r2SCAN meta-GGA run on Ta2FeSi2 (C2/m) finished: elastic stiffness constant C11 = 380 GPa, elastic stiffness constant C12 = 172 GPa, elastic stiffness constant C13 = 103 GPa, elastic stiffness constant C22 = 317 GPa, elastic stiffness constant C23 = 131 GPa, elastic stiffness constant C33 = 409 GPa
r2SCAN meta-GGA run on IrAl2 (Cmcm) finished: shortest Ir–Al distance = 2.44 Å
r2SCAN meta-GGA run on La2Pd4Sn3 (Cmce) finished: absorptive part of the interband relative permittivity at 0.5 eV = 66, absorptive part of the interband relative permittivity at 0.75 eV = 48, absorptive part of the interband relative permittivity at 1 eV = 39, absorptive part of the interband relative permittivity at 1.25 eV = 30, absorptive part of the interband relative permittivity at 1.5 eV = 23, absorptive part of the interband relative permittivity at 2 eV = 15
r2SCAN+U shifted to the HSE06 gap run on FePtInO6 (P42nm) finished: calculated absorption onset energy minus bandgap = 0.08 eV, energy at which direct absorption first reaches 10 per micrometre = 0.96 eV, direct absorption coefficient at 589 nm = 46 per μm, maximum theoretical PV efficiency for a 0.5-micrometer-thick absorber (direct absorption only) = 26.6 %
r2SCAN meta-GGA run on Na5IO4Cl2 (Amm2) finished: electron mass parallel to the c-axis = 1.9 m0, conduction-band effective mass along a = 2.8 m0
r2SCAN+rVV10 run on PdBi2 (Fm-3m) finished: DOS at E_F with SOC = 0.36 per eV per atom
r2SCAN meta-GGA run on Mg11Rh2 (I-43m) finished: shortest Mg–Rh distance = 2.81 Å, Mg–Mg nearest-neighbor distance = 2.83 Å
r2SCAN meta-GGA run on Li3Sc3TiS8 (R-3m) finished: m_e* (DOS) = 1.7 m0, effective density of states in the conduction band at 300 K = 5.8e+19 cm⁻³, energy of the next conduction band above the lowest one = 0.01 eV, hole effective mass m_h* = 0.64 m0, hole density-of-states effective mass = 1.7 m0, N_v at 300 K = 5.4e+19 cm⁻³